r²SCAN run on BaCu2SiSeS3 (P1) finished: strongest infrared line wavenumber = 490 cm⁻¹, band strength A of the most intense IR absorption = 539 km/mol, total IR intensity = 2054 km/mol, frequency of the highest polar LO mode = 533 cm⁻¹
r2SCAN+rVV10 and r2SCAN run on SiP2S6 (R3) finished: strongest infrared line wavenumber = 307 cm⁻¹, band strength A of the most intense IR absorption = 1705 km/mol, total IR intensity = 3768 km/mol, frequency of the highest polar LO mode = 582 cm⁻¹